{"compound": "hydrogen interstitial near the heterointerface of an amorphous Al2O3 film on amorphous In3GaZn2O8", "system": "0.5 Å into the amorphous In3GaZn2O8 from interface 1, bonded to 1 O at charge +1, bonded to 1 Ga + 1 Zn at charge -1", "method": "r2SCAN meta-GGA", "remark": "one site in one model; one charge is only metastable; the same calculation in HSE06 missed its lab check", "transition level above valence band of amorphous In3GaZn2O8 (+1/0) [eV]": 4.67, "transition level above valence band of amorphous In3GaZn2O8 (+1/-1) [eV]": 2.94, "transition level above valence band of amorphous In3GaZn2O8 (0/-1) [eV]": 1.20}